Q: What does r2SCAN ΔSCF on HSE06 geometries give for an O atom (bonded to 1 Al at 1.85 Å and 2 Zr at 2.04 to 2.15 Å; 2.9 Å from the defect's centre; 1.7 Å into the amorphous ZrO2 from the interface) at an O vacancy (charge 0; 3.1 Å into the amorphous ZrO2 from the interface) in a stack of a-ZrO2/a-Al2O3 stack (remark: atoms' shifts narrowly missed their lab check; one small model of the interface; includes a wider rearrangement of the stack)?
A: The O 1s BE shift vs. the same atom without the defect is 0.26 eV.

Q: What does binary-encounter-Bethe (BEB) theory on Hartree-Fock orbitals with an ωB97M-V threshold give for gaseous GeMe2(OMe) (name: methoxodimethylgermanium) (remark: not checked against measurements)?
A: The electron-impact total ionization cross section (TICS) at 8 eV is 0.0914 Å², the electron-impact total ionization cross section (TICS) at 10 eV is 0.421 Å², the electron-impact total ionization cross section (TICS) at 12 eV is 0.793 Å², the electron-impact total ionization cross section (TICS) at 15 eV is 1.85 Å², the electron-impact total ionization cross section (TICS) at 20 eV is 4.77 Å² and the electron-impact total ionization cross section (TICS) at 30 eV is 9.13 Å².

Task: estimate the r2SCAN+rVV10 result for the reaction Si-H* + WF6 → Si-WF5* + HF (ligand exchange on a hydrogen-ended surface) on H/Si0.5Ge0.5(100)-(2×1) with 1 H on every dimer atom (periodic surface cell, 1.22 nm²) (remark: not checked against measurements; a higher saddle may lie on the way; one random arrangement of the alloy).
Answer: energy barrier measured from the adsorbed state 1.75 eV, ETS relative to separated reactants 1.40 eV, energy barrier of the reverse surface reaction, from adsorbed products 0.59 eV and overall activation energy, largest rise from any state to a later one, with desorption included 1.75 eV

Task: estimate the RPBE on rescaled PBEsol geometries result for a free-standing (0001) nanofilm (thickness 1.39 nm) of Co (#194) (d = 7 ML, current parallel to [1-100], T = 300 K) (remark: not checked against measurements).
Answer: ballistic conductance per unit width 20.1 G₀/nm, ballistic Landauer conductance per cross-sectional area G/A 1.10 ×10¹⁵ S/m², ballistic conductance per area normalized to the bulk value 1.06, electrical conductivity normalized to the bulk value for the same constant relaxation time 1.09 and majority-spin ballistic conductance fraction G_maj/(G_maj + G_min) 43 %

Q: What does RPBE give for O diffusion along the coincidence interface of Mo(110) with Ti-terminated TiN(111) (near-coincidence 14:13 cell, rotated through 0.8°, TiN layer under 0.2% and -2.7% in-plane strain) (remark: the same calculation in r2SCAN missed its lab check; an idealized interface; the saddle lies below the minimum in this method, so it's no true barrier)?
A: The activation energy in the easiest direction minus the bulk value is 1.65 eV and the Ea,gb(min) − Ea,bulk + ΔE_seg is -1.41 eV.

Q: What does B2GP-PLYP-D3(BJ)//ωB97X-D3(BJ) give for the gas-phase DEA reaction GeH2Br2 + e⁻ → GeHBr2 + H⁻ (remark: not checked against measurements)?
A: The minimum energy thermochemically required for the reaction at 0 K is 2.75 eV.

Q: What does PBE0-D3(BJ) give for the gas-phase reaction MoOCl3 → MoCl3 + O (remark: not checked against measurements)?
A: The bond dissociation enthalpy, ΔH_298 is 567.3 kJ mol⁻¹ and the reaction entropy at 298 K and 1 bar is 131 J/(mol K).

Task: estimate the ωB97M-V//r2SCAN+rVV10 result for AlMe3 adsorbed on GaN(10-10), with one F on each top Ga and one H on each top N (molecularly adsorbed at 1.01 per nm²) (remark: not checked against measurements; at best metastable, as a reacted form is lower in r2SCAN+rVV10).
Answer: adsorption energy relative to half a TMA dimer in the gas phase -0.65 eV

Task: estimate the ωB97X-D3(BJ) result for an intermediate of the gas-phase ligand exchange Al(N(CH3)2)3 + Al(CH3)3 → Al(N(CH3)2)2(CH3) + Al(N(CH3)2)(CH3)2 (spin singlet, original and newly formed bonds coexisting).
Answer: d(Al–N) for the bond formed by the reaction 1.94 Å and MBO of the Al–N bond that forms in the reaction 0.62

Task: estimate the r2SCAN result for an interstitial hydrogen atom in NiSi (#62) (another low-lying interstitial site, hydrogen adjacent to 2 nickel and 2 silicon atoms, 1.58 Å from the nearest nickel position in the perfect crystal).
Answer: lowest of the three local vibrational mode energies of H (host atoms fixed) 118 meV, intermediate ħω of the three localized H modes in a rigid host lattice 144 meV and highest vibrational mode energy ħω of H (host atoms fixed) 165 meV

Task: estimate the DD-PBE0 on HSE06 geometries result for a substitutional silicon impurity at the indium site next to a substitutional nitrogen impurity at the oxygen site in c-In2O3 (charge +1, spin 1/2, on the In site with 6 O at a mean 2.19 Å, about C1 symmetry, nucleus: In with 1 N at 2.08 Å and 5 O at 2.16 to 2.48 Å, 2.08 Å from the atom with the most spin) (remark: this charge is never the stable one; the isotropic part lacks core polarization).
Answer: isotropic hyperfine coupling constant a_iso for ¹¹⁵In -255 MHz and axial hyperfine parameter b for indium-115 (with A∥ = a + 2b) -3.04 MHz

Task: estimate the transition-state theory on optB88-vdW//r2SCAN+rVV10 result for the reaction Ru(EtCp)2 → C14H17Ru* + H* (by C-H scission, and then H2O leaves to the gas; Ru(EtCp)2 = bis(ethylcyclopentadienyl)ruthenium) at a full inhibitor layer of acetylacetone (enol) (bound by Hacac + OH* → C5H7O2* + H2O; 2.8 per nm²) on Cu2O(100) model of the Cu native oxide, with 5.6 bridging OH sites per nm² (supercell area 1.43 nm², p_gas = 10 Pa) (remark: not checked against measurements; with estimated vibrations).
Answer: Arrhenius activation energy at 250 °C, relative to the adsorbed state 2.79 eV, lg(k/s⁻¹) for the reaction starting from the adsorbed state, 250 °C -12.8, log10 of the back-reaction rate constant in s⁻¹ at 250 °C 7.9, activation energy from the local Arrhenius slope for gaseous product desorption at 250 °C 1.45 eV, log10 of the desorption rate constant of the gaseous product in s⁻¹ at 250 °C 2.5 and log10 of the gross forward rate per site in s⁻¹ at 250 °C, not corrected for the reverse reaction -20.0

Task: estimate the optB88-vdW//r2SCAN+rVV10 result for bis(cyclopentadienyl)dihydridomolybdenum adsorbed on a full inhibitor layer of (dimethylamino)trimethylsilane (bound by SiMe3(NMe2) → SiC5H14N* + ½ H2; 2.0 per nm²), less one molecule per cell, on clean (110) facet of Mo (simulation cell cross-section 1.54 nm²) (remark: not checked against measurements).
Answer: molecular ΔE_ads (negative for binding) -2.56 eV

Task: estimate the a collision-limit estimate on PBE0-D3(BJ) result for the gas-phase reaction MnCl(CO)5 → Mn(CO)5 + Cl (remark: not checked against measurements).
Answer: log10 of an upper bound on the high-pressure rate constant in s⁻¹ at 200 °C -15.8, log10 of an upper bound on the high-pressure rate constant in s⁻¹ at 300 °C -10.0 and log10 of an upper bound on the high-pressure rate constant in s⁻¹ at 400 °C -6.0

Task: estimate the optB88-vdW//rev-vdW-DF2 result for the CH3CHCH2 adsorbate on Ru(0001) (remark: the same calculation in rev-vdW-DF2 missed its lab check on binding energies).
Answer: adsorption free energy in the harmonic approximation at 200 °C and 10 Pa -0.06 eV, adsorption free energy in the harmonic approximation at 300 °C and 10 Pa 0.21 eV and adsorption free energy in the harmonic approximation at 400 °C and 10 Pa 0.48 eV

Task: estimate the r2SCAN on r2SCAN+rVV10 geometries result for a C atom (bonded to 3 H and C) of intact adsorbed (1,3-cyclohexadiene)(methylcyclopentadienyl)iridium on Ir(111)-(2×2) with 0.25 ML of O in fcc sites (at a coverage of 0.98/nm²).
Answer: net Bader charge of the carbon atom in the ground state 0.02 e